NaAgSiF6 (Pnma) | r²SCAN | net magnetic moment: 0.00 μB/atom
Ag2IrWO6 (P2_1/m) | r²SCAN | formation energy: -1.15 eV/atom
CoPo2 (P-3m1), (0001) surface, non-spin-polarized | r2SCAN+rVV10 | work function: 4.64 eV
BaZn2MoN4 (P3121) | r²SCAN | calculated least direct gap: 1.96 eV